Computed values

Compound  Symmetry  System  Method  Remark  Result
aqueous [Ti(C3H2O4)(OH)3(H2O)]⁻  -  octahedral, singlet, ligand bound by 2 carboxyl O; ligand, in any protonation state: malonate  B3LYP-D4/C-PCM with 12 explicit outer waters  -  mean titanium–carboxyl oxygen bond length 2.045 Å; mean Ti–OH bond distance 1.852 Å; Ti–water bond distance (avg.) 2.297 Å; nHB donated to outer-shell waters 4; number of solute–outer water hydrogen bonds with the solute as acceptor 8
dangling-bond center on nitrogen bonded to two silicon atoms in the interfacial region of SiO2 on Si3N4  -  0.4 Å into the amorphous Si3N4 from interface 1  HISS  one site in one model; the same calculation in HSE06 missed its lab check  (0/-1) charge transition level above the VBM of amorphous Si3N4 1.33 eV
ordered Hf0.5Zr0.5O2  P-1, triclinic  aluminum substituting for hafnium (Al(Hf)), an ordered alloy  DFT (r2SCAN)  -  distance between Al and its nearest neighbor O in the +1 charge state 1.82 Å; magnitude of the Al displacement from its lattice site for defect charge +1 0.45 Å; distance between Al and its nearest neighbor O in the 0 charge state 1.85 Å; magnitude of the Al displacement from its lattice site for defect charge 0 0.34 Å
(111) SrTiO3/SrZrO3 perovskite SL  -  2 and 2 cation planes in turn, stress-free, space group Pc  HSE06 on r2SCAN+rVV10 geometries  not checked against measurements  computed E_gap 4.15 eV
low-temperature triclinic IrTe2  -  r2SCAN structure, axes a < b < c  HSE06 + Boltzmann transport with a constant mean free path  not checked against measurements; without dispersion, so weakly bound layers or chains may lie too far apart  relative resistivity change in a transverse magnetic field (orbital effect, averaged over three axes, B times mean free path of 100 T nm) 2.9 %; relative resistivity change in a transverse magnetic field (orbital effect, averaged over three axes, B times mean free path of 1000 T nm) 71 %; three-axis-averaged longitudinal orbital magnetoresistance at Bλ = 100 T·nm 1.6 %; three-axis-averaged longitudinal orbital magnetoresistance at Bλ = 1000 T·nm 30 %
gas-phase dissociation MnMe(CO)3 → MnMe(CO)2 + CO  -  -  B2GP-PLYP-D3(BJ)//ωB97X-D3(BJ)  not checked against measurements; a ground state's spin is unsure; spin-contaminated  bond strength (BDE, 0 K) 1.93 eV
gas-phase reaction TeH(SH) → Te + H2S  -  -  PBE0-D3(BJ)  not checked against measurements; the products need a change of spin  ΔH^‡(298 K), single step 130.9 kJ/mol; entropy change from reactants to transition state at 298 K and 1 bar, one step -4 J/(mol K)
CH2CHN adsorbed on Al/Ni-terminated NiAl(110)  -  -  rev-vdW-DF2  -  q_ads (Bader) -1.52 e; work-function difference between the surface with and without the adsorbate, one adsorbate per 0.94 nm² -0.34 eV; ω_max of the adsorbate (harmonic) 3013 1/cm